crystal & symmetry & functional & result \\
\hline
BiGaTeO₆ & P312 & DFT-PBEsol & c13 94.65 GPa; c33 176.9 GPa; c44 72.24 GPa; Poisson's ratio from the Hill-averaged bulk and shear moduli 0.305; polycrystalline longitudinal elastic wave velocity v_l 5.648 km s⁻¹; polycrystalline transverse sound velocity 2.992 km s⁻¹ \\
CsRbY₂Se₄ & P6̄m2 & DFT-PBEsol & c13 22.65 GPa; c33 72.77 GPa; c44 23.73 GPa; Poisson's ratio from the Hill-averaged bulk and shear moduli 0.249; polycrystalline longitudinal elastic wave velocity v_l 3.782 km s⁻¹; polycrystalline transverse sound velocity 2.185 km s⁻¹ \\
ScZrTaO₆ & P4₂nm & DFT-PBEsol & c13 144.1 GPa; c33 449.5 GPa; c44 93.07 GPa; Poisson's ratio from the Hill-averaged bulk and shear moduli 0.300; polycrystalline longitudinal elastic wave velocity v_l 7.315 km s⁻¹; polycrystalline transverse sound velocity 3.907 km s⁻¹ \\
Co2CrS4 & P-42m & rVV10 & c13 20.15 GPa; c33 31.33 GPa; c44 5.32 GPa; highest zone-center phonon frequency of the computed cell 465.6 1/cm; maximum atom-resolved spin moment 0.750 μ_B; Poisson's ratio from the Hill-averaged bulk and shear moduli 0.315 \\